First-principles data

Calculations on BaPb<sub>2</sub>Ti<sub>3</sub>O<sub>9</sub> [P3m1] with revPBE yield a mean electron effective mass of 1.85 electron masses.

Calculations on Tl3SiF7 [P4/mbm] with DFT-r2SCAN yield a mean electron effective mass of 0.47 electron masses.

With DFT (LDA), we obtain for a sheet of BiSbS3 [P21/m] (2 layers) a mean electron effective mass of 0.16 electron masses.

With DFT (LDA), we obtain for NaLiTaNbO<sub>6</sub> [R3] (remark: doubtful) a mean electron effective mass of 2.79 electron masses.

Calculations on an ultrathin sheet of GaS [P6<sub>3</sub>mc] (3L) with DFT (LDA) yield a mean electron effective mass of 0.46 electron masses.

Calculations on Li<sub>2</sub>BaMgAsPO<sub>8</sub> [P3] with PBEsol+D3 yield a mean electron effective mass of 0.63 electron masses.

Calculations on TiRuO<sub>3</sub> [R3c] with DFT (LDA) yield a mean electron effective mass of 2.05 electron masses.

Calculations on Ga<sub>2</sub>AlInS<sub>6</sub> [R3] with DFT-PBEsol yield a mean electron effective mass of 0.11 electron masses.

Calculations on In<sub>4</sub>GaP<sub>2</sub>As<sub>3</sub> [Imm2] with LAK yield a mean electron effective mass of 0.07 electron masses.

Calculations on YScAl4N6 [Pm] with DFT-PBE yield a mean electron effective mass of 0.33 electron masses.

Calculations on an ultrathin sheet of O1-NiO<sub>2</sub> (4L) with DFT-r2SCAN yield a mean electron effective mass of 0.80 electron masses.

Calculations on Ca<sub>2</sub>Be<sub>4</sub>As<sub>3</sub>P [Cm] with DFT-PBE (remark: doubtful) yield a mean electron effective mass of 0.46 electron masses.

With PBE+D3, we obtain for an ultrathin sheet of GeP [C2/m] (2L) a mean electron effective mass of 0.31 electron masses.

Calculations on Zr<sub>3</sub>TiCo<sub>4</sub>Sb<sub>4</sub> [P-43m] with LAK yield a mean electron effective mass of 1.78 electron masses.

With DFT-r2SCAN, we obtain for a sheet of InTe [R3m] (2 layers) a mean electron effective mass of 0.33 electron masses.

Calculations on an ultrathin sheet of Bi<sub>3</sub>SbTe<sub>6</sub> [Pm] (1L nanosheet) with GLLB-SC yield a mean electron effective mass of 0.11 electron masses.

With DFT-PBE, we obtain for Hg1 K1 Ni1 O4 Rb3 [Amm2] (remark: doubtful) a mean electron effective mass of 8.92 electron masses.

With PBE+D3(BJ), we obtain for Tl<sub>2</sub>O [R-3m] a mean electron effective mass of 0.15 electron masses.

Calculations on Cd<sub>2</sub>Sn<sub>2</sub>AsP<sub>3</sub> [C2] with DFT (LDA) (remark: doubtful: the gap is so narrow that the bands may be inverted) yield a mean electron effective mass of 0.02 electron masses.

With optB88-vdW, we obtain for an ultrathin sheet of BiSbTe<sub>3</sub> [P2/m] (1L nanosheet) a mean electron effective mass of 0.10 electron masses.

With DFT (LDA), we obtain for Al<sub>3</sub>InGaP<sub>3</sub>As<sub>2</sub> [Pm] a mean electron effective mass of 0.14 electron masses.

Calculations on W<sub>2</sub>MoS<sub>5</sub>Se [Cm] with PBE+D3(BJ) (remark: doubtful) yield a mean electron effective mass of 0.58 electron masses.

With r²SCAN+D3(BJ), we obtain for Sb6SSe4Te4 [Cm] a mean electron effective mass of 0.19 electron masses.

Calculations on HfZrGe2O8 [I-4m2] with DFT (LDA) yield a mean electron effective mass of 0.52 electron masses.